DFT results

substitutional F at the O site in low-density amorphous InGaZnO₄ (ρ = 5.53 g/cm³) (O site originally coordinated by two Ga at 1.81 and 1.90 Å and one In at 2.14 Å) was studied in r2SCAN (remark: a learned potential made the glass; not checked against measurements; one site in one model), where its reaction energy of filling the O vacancy (negative if favourable) (from ½F2, charge 0 when empty and +1 when filled, Fermi level at the conduction band minimum) equals -4.92 eV and its reaction energy of filling the O vacancy (negative if favourable) (from ½F2, charge +2 when empty and +1 when filled, Fermi level at the conduction band minimum) equals -4.22 eV.
Within r2SCAN, N on O's site in amorphous In-Zn oxide (In:Zn = 2:1) (mean over sites) (remark: a learned potential made the glass; not checked against measurements, and a related check on crystals missed) is found to have a reaction energy of filling the O vacancy (negative if favourable) (from ½N2, charge +2 when empty and -1 when filled, Fermi level at the conduction band minimum) of 2.49 eV.
N on O's site in amorphous In-Ga oxide (In:Ga = 1:2) (at an O site originally bonded to Ga at 1.83 Å, In at 2.06 Å, In at 2.15 Å) was studied in HSE06 (remark: a learned potential made the glass; not checked against measurements, and a related check on crystals missed; one site in one model), where its reaction energy of filling the O vacancy (negative if favourable) (from ½N2, charge 0 when empty and -1 when filled, Fermi level at the conduction band minimum) equals -0.24 eV and its reaction energy of filling the O vacancy (negative if favourable) (from ½N2, charge +2 when empty and -1 when filled, Fermi level at the conduction band minimum) equals -0.60 eV.
Within r2SCAN, substitutional N at the O site in a-InGaZnO with In:Ga:Zn = 3:2:1 (O site originally coordinated by Ga (2.00 Å) and three In (2.15, 2.17 and 2.23 Å)) (remark: a learned potential made the glass; not checked against measurements, and a related check on crystals missed; one site in one model) is found to have a reaction energy of filling the O vacancy (negative if favourable) (from ½N2, charge 0 when empty and -1 when filled, Fermi level at the conduction band minimum) of 0.58 eV and a reaction energy of filling the O vacancy (negative if favourable) (from ½N2, charge +2 when empty and -1 when filled, Fermi level at the conduction band minimum) of 1.77 eV.
Cl on O's site in amorphous In-Ga-Zn oxide (In:Ga:Zn = 1:1:2) (mean over sites) was studied in HSE06 (remark: a learned potential made the glass; not checked against measurements), where its reaction energy of filling the O vacancy (negative if favourable) (from ½Cl2, charge +2 when empty and +1 when filled, Fermi level at the conduction band minimum) equals -2.23 eV.
Within HISS, substitutional Cl at the O site in a-InGaZnO with In:Ga:Zn = 2:1:2 (O site originally coordinated by Zn (2.01 Å) and three In (2.08, 2.19 and 2.24 Å)) (remark: a learned potential made the glass; not checked against measurements; one site in one model) is found to have a reaction energy of filling the O vacancy (negative if favourable) (from ½Cl2, charge 0 when empty and +1 when filled, Fermi level at the conduction band minimum) of -1.24 eV and a reaction energy of filling the O vacancy (negative if favourable) (from ½Cl2, charge +2 when empty and +1 when filled, Fermi level at the conduction band minimum) of -3.21 eV.